Task: estimate the r2SCAN result for substitutional Ga on the Mn site (Ga_Mn) in L12 MnPt3 in Pm-3m, no. 221 (1 of 8 replaced).
Answer: substitution energy 0.34 eV

Task: estimate the r²SCAN+SOC result for the (101) surface of Tl2SeI4 in I4/mmm (5.9 Å film).
Answer: ionization energy 5.48 eV

Task: estimate the HSE06 result for Zr4CN3 in P4/mmm, no. 123.
Answer: calculated band gap 0.00 eV

Task: estimate the PBEsol result for a neutral O monovacancy (V_O) (site 2 of 4) in SrNb7O9 in P4/mmm, no. 123 (cell size N_atoms = 34).
Answer: density of states within about 0.4 eV of the Fermi level 0.325 states/eV per atom

Task: estimate the HSE06 result for a neutral P monovacancy (V_P) in PNO in I212121, no. 24 (pure-element reservoirs, 48-atom supercell).
Answer: formation energy 9.67 eV

Q: What does PET-OMat-S (machine-learned potential) give for Ca3Mg4 in P63/m, no. 176?
A: The elastic constant C44 is 9.63 GPa and the Poisson's ratio (Hill average) is 0.370.

Task: estimate the SevenNet-l3i5 (machine-learned potential) result for Si10C9Br in Cm, no. 8 (pair in the far arrangement).
Answer: interaction energy of the pair (negative for attraction) 0.149 eV

Task: estimate the HSE06 result for a neutral vanadium monovacancy (v_V) in NiV2O6 in C2/c, no. 15 (cell size N_atoms = 36).
Answer: calculated widest gap near the Fermi level 2.004 eV, calculated gap between filled and empty levels 2.004 eV, net spin moment of the cell 9 μB and largest spin moment on one atom 1.915 μB

Task: estimate the PET-OMat-S (machine-learned potential) result for Y5CN4 in R-3m, no. 166.
Answer: shear modulus (Hill average) 99.32 GPa, Young's modulus (Hill average) 242.7 GPa, elastic constant C11 273.6 GPa, elastic constant C12 87.99 GPa, elastic constant C13 74.32 GPa and elastic constant C33 287.6 GPa

Q: What does HSE06 give for ScCo4Zn in F-43m, no. 216?
A: The density of states within about 0.4 eV of the Fermi level is 0.375 states/eV per atom, the spin polarisation near the Fermi level is -7.93 % and the largest spin moment on one atom is 1.857 μB.

Task: estimate the MACE-MPA-0 (machine-learned potential) result for Ta2Co3Ni3Al4 in I4/mmm.
Answer: shear modulus (Hill average) 79.58 GPa, Young's modulus (Hill average) 208.5 GPa, highest zone-centre vibration of the computed cell 350.2 cm⁻¹, energy of mixing from TaCo3Al2 and TaNi3Al2 in the P4/mmm structure 11.25 meV/atom, Poisson's ratio (Hill average) 0.310 and longitudinal speed of sound in a polycrystal 5.664 km/s

Q: What does HSE06 give for neutral Ta on the Cu site (Ta_Cu) (next to 3 Cu, 8 Ni and 1 Ta) in TaNi6Cu5 in P2/m, no. 10 (pure-element reservoirs, 24-atom supercell) (remark: doubtful: it includes the strain energy of another functional's geometry)?
A: The formation energy is -0.72 eV.

Task: estimate the r2SCAN result for CaIrAl4Si2 in P4/mmm, no. 123.
Answer: lattice constant a 4.143 Å and lattice constant c 8.368 Å

Q: What does PBEsol give for substitutional Pb on the Sb site (Pb_Sb) (site 2 of 3) in a sheet of BiSb3SeTe5 (1 of 6 replaced) (remark: doubtful)?
A: The work function is 5.06 eV.

Q: What does PBEsol give for Cu substituting for Pd (next to 4 Mn and 8 Pt) in MnPt4Pd3 in C2/m (1 in 12)?
A: The density of states within about 0.4 eV of the Fermi level is 1.163 states/eV per atom, the spin polarisation near the Fermi level is 19.65 %, the net spin moment of the cell is 16.11 μB and the largest spin moment on one atom is 3.611 μB.

Q: What does r²SCAN+D3(BJ)-ATM give for Ca substituting for Na in NaAg2BiBr6 in R3 (1 in 4)?
A: The net spin moment of the cell is 1 μB and the largest spin moment on one atom is 0.150 μB.

Task: estimate the r2SCAN result for Mg2VBr6 in C2/m, no. 12.
Answer: magnetic moment 0.33 μB per atom

Task: estimate the PBEsol+D3 result for a neutral H interstitial (H_i) in rock-salt SrS in Fm-3m, no. 225 (supercell of 32 atoms, under sulfur-rich conditions) (remark: doubtful: it includes the strain energy of another functional's geometry).
Answer: formation energy 1.56 eV

Task: estimate the HSE03 result for the (100) surface of PtAgCu2 in I4/mmm (6.0 Å film) (remark: doubtful: it includes the strain energy of another functional's geometry).
Answer: surface energy 1.34 J/m²

Q: What does HSE06 give for a (110) film of Hf3RuZn2 (about 9 Å thick, with Mn for the outermost Ru)?
A: The density of states within about 0.2 eV of the Fermi level is 0.658 states/eV per atom.

Task: estimate the HSE06 result for neutral Ag on the Na site (Ag_Na) (site 2 of 2) in Na2AgSbBr6 in R3, no. 146 (pure-element reservoirs, 40-atom supercell) (remark: doubtful: it includes the strain energy of another functional's geometry).
Answer: formation energy 2.47 eV

Q: What does r2SCAN give for Cu12Al3Ag in C2/m, no. 12 (remark: doubtful: the k-mesh, or the interpolation on it, may be too coarse)?
A: The density of states within about 0.4 eV of the Fermi level is 0.291 states/eV per atom and the energy of mixing from Cu3Al and Cu3Ag in the Immm structure is 6.398 meV/atom.

Q: What does r2SCAN give for the (11-20) surface of Mn3Fe4 in R3m (6.1 Å film) (remark: not the ground state)?
A: The density of states within about 0.2 eV of the Fermi level is 0.685 states/eV per atom, the spin polarisation near the Fermi level is -60.10 % and the largest spin moment on one atom is 4.228 μB.

Q: What does r2SCAN give for MgHgCdTe3 in P3m1?
A: The lattice constant a is 4.625 Å and the lattice constant c is 22.59 Å.

Q: What does r2SCAN give for a neutral Ni monovacancy (V_Ni) (site 2 of 2) in Sc5PdNi4 in P4/mmm, no. 123 (cell size N_atoms = 40)?
A: The mean outward shift of the defect site's first shell of neighbours is -0.022 Å and the largest shift of a host atom is 0.085 Å.

Task: estimate the PBEsol result for RhCoCu2Al6 in P3m1.
Answer: lattice constant a 4.062 Å and lattice constant c 10.07 Å

Task: estimate the AM05 result for BaPb2Sc4O9 in R-3m, no. 166 (remark: doubtful: it includes the strain energy of another functional's geometry).
Answer: energy of mixing from Ba3Sc4O9 and Pb3Sc4O9 in the R-3m structure -30.20 meV/atom

Q: What does HSE06 give for FePt2 in I4/mmm, no. 139?
A: The density of states within about 0.2 eV of the Fermi level is 0.403 states/eV per atom, the spin polarisation near the Fermi level is -35.97 % and the largest spin moment on one atom is 3.533 μB.

Task: estimate the PBEsol+DMFT result for Ag2RuBr6 in R-3, no. 148.
Answer: largest lasting moment of a d shell in the paramagnet 1.742 μB and largest instantaneous moment of a d shell 2.151 μB

Task: estimate the HSE06 result for neutral P on the Sb site (P_Sb) in Al6P2As3Sb in P3m1, no. 156 (cell size N_atoms = 48).
Answer: calculated widest gap near the Fermi level 1.514 eV and calculated gap between filled and empty levels 1.514 eV

Q: What does PET-OMat-S (machine-learned potential) give for the MnCoGe(10-10) surface in P63/mmc, no. 194 (t_film = 7.0 Å)?
A: The surface energy is 1.79 J/m².

Task: estimate the r²SCAN+SOC result for the bcc Au(311) surface (t_film = 6.4 Å).
Answer: density of states within about 0.2 eV of the Fermi level 0.312 states/eV per atom